Q: What does r²SCAN + SOC give for holes in SrZn2Sb2 [P-3m1] (remark: The undoped crystal's own electrons and holes change the coefficient by 10 μV/K or more up to 10²⁰ per cm³ at 300 K, up to 10²⁰ at 600 K and up to 10²⁰ at 900 K, and the second set's often at heavier doping and lower temperature too. Those values, of which some even have their sign reversed, hang on the overlap, and on giving electrons and holes the same relaxation time. r2SCAN can close a real gap. HSE06 gives these bands a gap of 0.13 eV)?
A: The thermopower at 600 K for a doping level of 1e+18 cm⁻³ is -39 μV/K, the thermopower at 600 K for a doping level of 1e+19 cm⁻³ is -30 μV/K, the thermopower at 600 K for a doping level of 1e+20 cm⁻³ is 57 μV/K and the thermopower at 600 K for a doping level of 1e+21 cm⁻³ is 36 μV/K.

Q: What does r²SCAN + SOC give for holes in α-Na2PtO3 [C2/c]?
A: The thermopower at 600 K for a doping level of 1e+18 cm⁻³ is 801 μV/K, the thermopower at 600 K for a doping level of 1e+19 cm⁻³ is 602 μV/K, the thermopower at 600 K for a doping level of 1e+20 cm⁻³ is 404 μV/K and the thermopower at 600 K for a doping level of 1e+21 cm⁻³ is 206 μV/K.